Calculated properties

r2SCAN+rVV10 predicts that the band of the antisymmetric Si-O stretch of O bonded to Mg and two Si (mixed with the bend of OH bonded to Si; 2 modes per cell) at the reacting site before the step Mg-O-H* + Hf(NMe2)4 → Mg-O-Hf(NMe2)3* + HNMe2 (earlier: MgCp2 binds at O-H and loses Cp as CpH, then H2O replaces the grafted group's Cp with OH, releasing CpH) on α-cristobalite SiO$_{2}$(101) slab bearing 4.9 single silanols (≡Si-OH) per square nanometer of surface (lateral cell size 1.6 nm²) (remark: not checked against measurements; other bonds also changed, which the equation doesn't show) has a per-cell infrared absorption intensity for light polarized normal to the surface of 30 km/mol.